First-principles data

With hybrid DFT (HSE06), we obtain for an O vacancy with 2 La in place of 2 Hf beside it near the interface of orthorhombic HfO2(100) on amorphous SiO2 (0.3 Å into the orthorhombic HfO2 from interface 1) (remark: one site in one model) a total spin moment in charge state -1 of 1 Bohr magnetons and a largest Hirshfeld-projected spin on any one atom, an Si atom, charge state -1 of 0.56 Bohr magnetons.
Calculations on Y-substituted InGaZnO4 (R3m, 11.1% of the Zn sublattice, 1.4×10²¹ cm⁻³) (Ga and Zn ordered into separate layers, periodic impurities in the neutral charge state, lattice vectors from r2SCAN before doping, SOC off) with LAK on r²SCAN geometries (remark: not checked against measurements) yield an εF − εc for rigid undoped-host bands at matched electron concentration of 1.309 eV and a rigid-band DOS at EF of the host at the same n-type carrier concentration of 2.1e+21 per eV per cm³.
With ωB97M-V/C-PCM//B3LYP-D4, we obtain for the H3O⁺-assisted cleavage of the Si–N bond of Si(NH2)3-NHSiF3 (a Si3N4 model cluster) by HF in water (1 M pre-complexed etchant, +3 explicit H2O, associative route) (remark: this method missed its lab check) a reactant-complex free energy at 25 °C, referenced to the free reactants of -37.5 kJ/mol, a free-energy difference at 25 °C (first intermediate, an adduct, minus separated reactants) of -62.2 kJ/mol, a G(INT2, adduct) − G(separated reactants) at 25 °C of -119.4 kJ/mol, a free-energy change at 25 °C on going from the isolated reactants to the third transition state (formation of the Si-O bond) of -92.4 kJ/mol, a ΔG(separated reactants → adduct IM3) at 25 °C of -100.0 kJ/mol and a free energy of TS4 (4 hydrogen transfers) relative to the isolated reactants at 25 °C of -86.2 kJ/mol.
Calculations on Si(SiH3)2F-SiH3 + HF + H3O⁺ (aqueous Si–Si cleavage, Si cluster model) (1 M pre-complexed etchant, +3 explicit H2O, associative route) with ωB97M-V/C-PCM//B3LYP-D4 (remark: this method missed its lab check) yield a reactant-complex free energy at 25 °C, referenced to the free reactants of 37.6 kJ/mol, a ΔG(separated reactants → intermediate adduct) at 25 °C of 76.0 kJ/mol, a Gibbs free energy change from the separate reactants to transition state 2 (Si–Si bond rupture with 3 H transfers) at 25 °C of 152.7 kJ/mol and a Gibbs free energy change from the separated reactants to the product complex at 25 °C of -75.0 kJ/mol.
With hybrid DFT (HSE06), we obtain for a N dopant on an O site complexed with a Sb dopant on a Sn site (N(O)–Sb(Sn)) in rutile SnO2 (#136) (Q = +1, S = 1/2, point group ~Cs) a total spin population on the N atoms of 0.93 electrons, a total spin population on the O atoms of 0.09 electrons, a total spin population on the Sb atoms of -0.01 electrons and a total spin population on the Sn atoms of -0.01 electrons.
With r²SCAN on HSE06 geometries, we obtain for Si on As's site next to Si on As's site in zinc-blende GaAs (F-43m) (charge -1, spin 1/2, about C2v symmetry, nucleus: Ga with 1 Si at 2.41 Å and 3 As at 2.46 to 2.49 Å, 2.41 Å from the atom with the most spin, mean of 2 alike) (remark: probably depends on the cell's size; the isotropic part lacks core polarization; in a test radical the isotropic part was over 25% off the all-electron value) a ⁶⁹Ga isotropic hyperfine coupling of 49.9 MHz and a Ga-69 dipolar hyperfine constant A_dip (A∥ = A_iso + 2A_dip) of 13.2 MHz.
With r²SCAN+rVV10, we obtain for one Ne atom in Sc2O3 in the amorphous state (at one cell's bottleneck, in a ring of 5 Sc and 5 O atoms, centred 1.52 Å from the nearest atom of the undisturbed glass, closest contact Ne to Sc 2.18 Å, at the transition state) (remark: a learned potential made the glass; bonds of the glass change; one of the path's saddles is unconfirmed, so the barrier may be too low; a lower path may be missing) a net atomic charge on Ne (Bader) of -0.07 e, a largest atomic displacement u_max (glass atoms only) of 1.38 Å, a deformation energy of the glass of 1.29 eV and a host distortion energy retained after the gas is removed of 0.44 eV.
Calculations on an ordered monolayer of the alkyne C20H38 (R-C≡CH → RCC* + ½ H2, R = octadecyl) on bare RuAl(110) (3.19 molecules per nm², 2 per cell) with optB88-vdW on rev-vdW-DF2 geometries (remark: not checked against measurements; r2SCAN+rVV10's magnetism here may be an artefact) yield a reaction energy per molecule relative to the uncoated surface and gas-phase molecules (negative = favorable) of -4.04 eV.